crystal, space group, system, theory, remark, result
Ru₃Co, "Immm, orthorhombic", on the lattice of Fe3Co, PBEsol+DMFT, -, maximum PM-phase persistent d-shell moment 0.816 μB; maximum equal-time d-shell moment 1.594 μB; effective mass enhancement 1.847
Cr₃FeAl₄, "P4/mmm, tetragonal", -, PBEsol+DMFT, not the ground state, maximum PM-phase persistent d-shell moment 2.915 μB; maximum equal-time d-shell moment 3.280 μB
NbCo₃, "I4/mmm, tetragonal", -, PBEsol+DMFT, -, maximum PM-phase persistent d-shell moment 0.428 μB; maximum equal-time d-shell moment 1.727 μB; effective mass enhancement 1.652
CrRhPtPd, "P4mm, tetragonal", -, PBEsol+DMFT, -, maximum PM-phase persistent d-shell moment 1.353 μB; maximum equal-time d-shell moment 2.510 μB; effective mass enhancement 1.805